Simulation summary

Within r2SCAN+rVV10, C36H34CoN2O6 (space group No. 2) is found to have a bulk modulus K of 15 GPa.